{"formula": "hydrogenated amorphous silicon nitride (SiN:H) with 20% H (modelled as Si44N62H26)", "case": "one H2O molecule, at one cell's lowest site, centred 2.05 Å from the nearest atom of the undisturbed glass, closest contact H to N 1.86 Å, at rest", "xc": "r2SCAN+rVV10", "remark": "the glass is a bond-switching model; for the intact gas, which may also react with the glass", "net Bader charge on the molecule [e]": -0.05, "maximum intramolecular bond distance [Å]": 0.983, "greatest distance moved by any atom of the glass [Å]": 0.30, "strain energy E_strain of the host glass [eV]": 0.10}